Simulation summary

## PdFe5Pt2 (I4/mmm)
r²SCAN results
E_f: -0.18 eV/atom

## AgGaY2 (Fm-3m)
PET-OMAD-S (machine-learned potential) results
E_f: -0.49 eV/atom

## Zn5Ga (P-6m2)
HSE06 results
remark: doubtful: it includes the strain energy of another functional's geometry
E_f: 0.04 eV/atom

## Ni2PtFe (P4/mmm)
SCAN results
remark: doubtful: it includes the strain energy of another functional's geometry
E_f: -0.32 eV/atom

## ScPS2 (Cm)
r²SCAN results
E_f: -1.33 eV/atom

## ordered Si0.25Ge0.75S2 (I-42m)
HSE06+D3(BJ) results
E_f: -0.57 eV/atom

## PtCuAl4 (R-3m)
HSE06 results
E_f: -0.59 eV/atom

## NiCd5O6 (C2/m)
r²SCAN+rVV10 results
E_f: -1.25 eV/atom

## Pt2TiSc (Pmma)
LDA results
remark: doubtful: it includes the strain energy of another functional's geometry
E_f: -1.06 eV/atom

## VScO4 (C2/m)
LDA results
remark: doubtful: it includes the strain energy of another functional's geometry
E_f: -3.17 eV/atom

## CuGaAl (F-43m)
r²SCAN results
E_f: -0.17 eV/atom

## Cs2InScS4 (P-3m1)
LDA results
E_f: -1.46 eV/atom